Simulation summary

[r2SCAN] a-InGaZnO₄ model prepared by cooling at 3 K/ps, Ga atom (bonded to 4 O; 2.96 Å from the defect) at an O vacancy holding one H (charge -1; as H on metal; the missing O was bonded to 1 Ga and 2 Zn; nearest metals Ga at 1.8 Å, Zn at 2.0 Å, Zn at 2.7 Å, Ga at 3.0 Å and Ga at 3.3 Å) (remark: such values missed their lab check; a learned potential made the glass; metals trap two of the electrons, and in HSE06 such forms are almost never as stable as charge +1; includes a lasting rearrangement of the glass): ⁷¹Ga quadrupolar coupling constant C_Q = 14.6 MHz, asymmetry parameter η of the electric field gradient tensor = 0.76
[LAK on r2SCAN geometries] amorphous In-Ga-Zn oxide (In:Ga:Zn = 4:1:1), Ga atom (bonded to 4 O; 3.66 Å from the defect) at interstitial H (charge -1; as H on metal; nearest metals Zn at 1.7 Å, Ga at 1.7 Å, Zn at 2.3 Å, Zn at 2.7 Å and Ga at 3.1 Å) (remark: such values missed their lab check; a learned potential made the glass; usually not the lowest form at this charge): ⁷¹Ga quadrupolar coupling constant C_Q = -25.0 MHz
[r2SCAN] Ga₂O₃ with an amorphous structure, Ga atom (bonded to 6 O; 3.85 Å from the defect) at an O vacancy holding one H (charge +1; as H on metal; the missing O was bonded to 3 Ga; nearest metals Ga at 1.7 Å, Ga at 2.5 Å, Ga at 2.6 Å, Ga at 3.6 Å and Ga at 3.6 Å) (remark: such values missed their lab check; a learned potential made the glass; includes a lasting rearrangement of the glass): ⁷¹Ga quadrupolar coupling constant C_Q = -18.7 MHz, asymmetry parameter η of the electric field gradient tensor = 0.79
[r2SCAN] amorphous oxide with a metal composition of In:Ga:Zn = 1:1:4, Ga atom (bonded to 4 O; 3.57 Å from the defect) at an O vacancy holding one H (charge +1; as H on metal; the missing O was bonded to 1 In, 1 Ga and 2 Zn; nearest metals Ga at 1.9 Å, Zn at 2.0 Å, In at 2.5 Å, Zn at 2.6 Å and Zn at 3.3 Å) (remark: such values missed their lab check; a learned potential made the glass): ⁷¹Ga quadrupolar coupling constant C_Q = 11.4 MHz, asymmetry parameter η of the electric field gradient tensor = 0.59
[LAK on r2SCAN geometries] amorphous oxide with a metal composition of In:Ga:Zn = 4:2:3, Ga atom (bonded to 4 O at 1.83 to 1.94 Å), quenched, defect-free, sample ID 5 (remark: such values missed their lab check; a learned potential made the glass): ⁷¹Ga quadrupolar coupling constant C_Q = 15.8 MHz
[HSE06 on r2SCAN geometries] amorphous oxide with a metal composition of In:Ga:Zn = 1:4:1, Ga atom (bonded to 5 O; 3.90 Å from the defect) at an O vacancy (charge 0; the missing O was bonded to 1 In and 2 Ga; nearest metals Ga at 1.3 Å, Ga at 1.7 Å, In at 2.5 Å, Ga at 3.1 Å and Ga at 3.4 Å) (remark: such values missed their lab check; a learned potential made the glass): ⁷¹Ga quadrupolar coupling constant C_Q = 8.3 MHz
[r2SCAN] amorphous oxide with a metal composition of In:Ga:Zn = 1:2:1, Ga atom (bonded to 4 O; 3.63 Å from the defect) at interstitial H (charge -1; as H on metal; nearest metals Zn at 1.5 Å, Ga at 2.1 Å, In at 3.3 Å, Zn at 3.4 Å and Ga at 3.5 Å) (remark: such values missed their lab check; a learned potential made the glass; usually not the lowest form at this charge; includes a lasting rearrangement of the glass): ⁷¹Ga quadrupolar coupling constant C_Q = 15.8 MHz, asymmetry parameter η of the electric field gradient tensor = 0.73
[LAK on r2SCAN geometries] amorphous oxide with a metal composition of In:Ga:Zn = 2:1:2, Ga atom (neighbours O at 1.84, 1.85, 1.88 and 1.90 Å; nearest metal Zn at 2.89 Å; 3.3 Å from the defect) at an O vacancy (charge +2; the missing O was bonded to 2 In, 1 Ga and 1 Zn; nearest metals Zn at 1.9 Å, Ga at 2.0 Å, In at 2.4 Å, In at 2.6 Å and Ga at 3.3 Å) (remark: such values missed their lab check; a learned potential made the glass): ⁷¹Ga quadrupolar coupling constant C_Q = 18.2 MHz, asymmetry parameter η of the electric field gradient tensor = 0.55